Formula, System, Theory, Remark, Net s spin on the atom (in its PAW sphere) [electrons], Net p spin on the atom (in its PAW sphere) [electrons], Net d spin on the atom (in its PAW sphere) [electrons]
low-density a-InGaZnO4 (ρ = 5.53 g/cm³), "In atom (neighbours O at 2.03, 2.04, 2.06 and 2.09 Å; nearest metal Ga at 3.37 Å; 2.83 Å from the defect) at an O vacancy (charge +1; the missing O was bonded to 3 In and 1 Zn; nearest metals In at 1.9 Å, Zn at 2.2 Å, In at 2.5 Å, In at 2.8 Å and In at 2.9 Å)", HSE06 on r²SCAN geometries, a learned potential made the glass; this form is never the stable one in HSE06, 0.007, 0.002, 0.001